Compound & System & Functional & Remark & NQCC C_Q for ¹⁷O [MHz] \\
\hline
gallium zinc oxide (amorphous, 1 Ga per 1 Zn) & O atom (bonded to 2 Ga and 1 Zn; 2.82 Å from the defect) at an O vacancy holding two H (charge +2; as one H on metal and a hydroxyl; the missing O was bonded to 1 Ga and 2 Zn; nearest metals Ga at 1.7 Å, Zn at 2.1 Å, Zn at 2.1 Å, Zn at 2.9 Å and Zn at 3.8 Å) & LAK on r2SCAN geometries & such values missed their lab check; a learned potential made the glass & 4.81 \\